We ran r²SCAN on As4 Be4 Ge1 in P$\bar{4}$3m, #215 and found that its magnetic moment per atom is 0.00 μB per atom. When Ba3 I2 O5 Sc2 in I4/mmm, #139 is calculated with r2SCAN+U ΔSCF, scaled to measurement, the predicted lowest Ce³⁺ 4f → 5d excitation energy is 3.22 eV. We ran r²SCAN on F5 Ga1 Na2 in Cmcm, #63 and found that its atomic volume is 14.3 Å3/atom. We ran HSE on La4Gd2O9 in C2/m and found that its calculated E$_g$^dir is 4.94 eV, its calculated density is 6.98 g/cc and its ΔE vs. competing phases is 26 meV atom⁻¹. When full-Heusler ScCo$_2$Si (elements: metals) is calculated with r²SCAN, the energy cost of the most favourable interchange of two atoms of different species is 2.26 eV. When the (110) surface of MnO(SeO4) in C2/c is calculated with HSE06, as a correction to r2SCAN+U+rVV10, the HSE06 ionization potential is 8.81 eV and the EA (HSE06, most stable surface) is 6.83 eV. We ran r²SCAN on C12 Ge8 Hf3 Nb9 Ti4 in R3m, #160 and found that its calculated density is 7.78 g/cc, its ΔE vs. competing phases is 67 meV atom⁻¹, its crystal binding energy relative to isolated atoms is 6.71 eV atom⁻¹ and its DOS(E$_F$) is 0.37 per eV per atom. When WRe3ON7H4 in Pmc21 is calculated with r2SCAN+rVV10, the atomic volume is 9.1 Å3/atom.